DFT results

Crystal & Space group & System & Method & Result \\
\hline
HoB$_{2}$ & P6/mmm, hexagonal & (0001) plane strained biaxially by +1% & MACE-MPA-0 (machine-learned potential) & energy relative to the unstrained structure 2.970 meV per atom; average in-plane stress (tensile positive) 3.975 GPa \\
SnSi$_{7}$C$_{8}$ & Pm, monoclinic & (001) plane strained biaxially by +1.5% & PET-OMAD-S (machine-learned potential) & energy relative to the unstrained structure 7.697 meV per atom; average in-plane stress (tensile positive) 7.304 GPa \\
InScN$_{2}$ & Cm, monoclinic & -2.25% uniaxial strain parallel to [010] & PBE & energy relative to the unstrained structure 6.306 meV per atom; applied uniaxial stress (σ > 0 for tension) -7.290 GPa \\
GeScSbSe$_{2}$Te$_{2}$ & I-4m2, tetragonal & +1.2% uniaxial strain parallel to [001] & PBE & energy relative to the unstrained structure 1.355 meV per atom; applied uniaxial stress (σ > 0 for tension) 1.252 GPa \\
Zn$_{2}$SrSb$_{2}$ & P-3m1, trigonal & uniaxial [11-20] strain of +3%, laterally clamped & SevenNet-l3i5 (machine-learned potential) & energy relative to the unstrained structure 5.227 meV per atom; applied uniaxial stress (σ > 0 for tension) 1.921 GPa \\
WNb$_{6}$C$_{2}$N$_{5}$ & P3m1, trigonal & (0001) in-plane biaxial strain of +1.5%, no out-of-plane cell relaxation & MACE-MPA-0 (machine-learned potential) & energy relative to the unstrained structure 10.69 meV per atom; average in-plane stress (tensile positive) 9.941 GPa \\
SnZrBa$_{2}$O$_{6}$ & P4/mmm, tetragonal & -3% uniaxial strain parallel to [001] & PET-OMat-S (machine-learned potential) & energy relative to the unstrained structure 10.94 meV per atom; applied uniaxial stress (σ > 0 for tension) -8.106 GPa \\
Al$_{5}$Ni$_{2}$IrRu$_{2}$ & P4mm, tetragonal & (001) in-plane biaxial strain of +2.25%, no out-of-plane cell relaxation & MACE-MPA-0 (machine-learned potential) & energy relative to the unstrained structure 16.93 meV per atom; average in-plane stress (tensile positive) 8.681 GPa \\
Al2AsSb & Cm & -1.6% biaxial strain in the (100) plane & PBEsol & energy relative to the unstrained structure 5.718 meV per atom; average in-plane stress (tensile positive) -2.204 GPa \\
AlGaNP & P3m1, trigonal & (10-10) plane strained biaxially by -1% & r2SCAN+rVV10 & energy relative to the unstrained structure 2.137 meV per atom; average in-plane stress (tensile positive) -2.354 GPa \\
AlGa$_{3}$InP$_{5}$ & R3m, rhombohedral & (0001) plane strained biaxially by +0.75% & PET-OMat-S (machine-learned potential) & energy relative to the unstrained structure 1.227 meV per atom; average in-plane stress (tensile positive) 1.180 GPa \\
WMoS4 & - & sheet, +2% biaxial strain in its plane & r²SCAN & energy relative to the unstrained structure 12.26 meV per atom; avg. in-plane σ$_{2D}$ (tension > 0) 3.397 N/m \\
ZnHgSe$_{2}$ & P3m1, trigonal & (0001) plane strained biaxially by +0.5% & Stillinger-Weber (force field) & energy relative to the unstrained structure 0.436 meV per atom; average in-plane stress (tensile positive) 0.554 GPa \\
ZnTe & P6$_{3}$mc, hexagonal & (0001) plane strained biaxially by +2% & PET-MAD-S 1.6+D3(BJ) (machine-learned potential) & energy relative to the unstrained structure 6.828 meV per atom; average in-plane stress (tensile positive) 1.933 GPa \\
MoSSe & P-6m2 & +4.5% shear strain between [11-20] and [1-100] & GFN1-xTB (tight binding) & energy relative to the unstrained structure 6.113 meV per atom; tangential stress 2.292 GPa \\
W3S4Se2 & - & sheet, +2.4% biaxial strain in its plane & CHGNet 0.3.0 (machine-learned potential) & energy relative to the unstrained structure 13.99 meV per atom; avg. in-plane σ$_{2D}$ (tension > 0) 2.930 N/m \\